[r2SCAN meta-GGA] MgGeSe2 (R-3m): theoretical smallest direct gap = 1.308 eV
[WC] Zr2N (P42/mnm): density of states within about 0.2 eV of the Fermi level = 0.523 states/eV per atom
[DFT (PBEsol)] ZrTi5O3 (P31m): longitudinal speed of sound in a polycrystal = 7.679 km/s, transverse speed of sound in a polycrystal = 4.312 km/s, elastic Debye temperature = 614.4 K
[TM] FrAu3S2 (P-3m1): hole mass (harmonic mean over directions) = 0.427 m_e
[MEAM (force field)] fluorite-type PtAl2 (Fm-3m), +1.12% shear strain between [001] and [110]: energy relative to the unstrained cell = 0.667 meV/atom, shear stress = 1.083 GPa
[WC] hexagonal tungsten carbide: density of states within about 0.2 eV of the Fermi level = 0.149 states/eV per atom
[HSE06 hybrid DFT] Zn2HfO4 (C2/m), +1% biaxial strain in the (010) plane: theoretical smallest direct gap = 4.487 eV, energy relative to the unstrained cell = 2.149 meV/atom, mean in-plane stress, positive in tension = 2.663 GPa
[vdW-DF-C09] RhKCs2Cl6 (Fm-3m): volume = 28 Å³/atom
[vdW-DF3-opt2] RhCsSe2 (R-3m): volume = 25 Å³/atom
[DFT (PBEsol)] Al3SbS4Se2 (Cm): hole mass (harmonic mean over directions) = 0.813 m_e, shear modulus (Hill average) = 13.43 GPa, Young's modulus (Hill average) = 33.93 GPa, Poisson's ratio (Hill average) = 0.264, longitudinal speed of sound in a polycrystal = 3.622 km/s
[RPA@r2SCAN] InCuSi2O6 (R32): energy of formation = -2.0 eV/atom
[rVV10] SnHf2Se6 (P-3m1): lowest optical phonon at the zone centre (negative if imaginary) = 17.51 cm⁻¹
[HSE06 hybrid DFT] AlCaF6 (Fm-3m), +1.5% axial strain in the [111] direction (remark: without LO-TO splitting): top optical phonon = 587 cm-1
[DFT-LDA] Hf3SSe3Te2 (P3m1): energy of formation = -1.2 eV/atom
[PET-MAD-S 1.6 (machine-learned potential)] AlGa2BP4 (P3m1) (remark: without LO-TO splitting): top optical phonon = 695 cm-1
[HSE06 hybrid DFT] Zr2AuAg (I4/mmm), on the lattice of Zr2AuZn: density of states within about 0.2 eV of the Fermi level = 0.874 states/eV per atom, mean Fermi velocity = 5.647 10⁵ m/s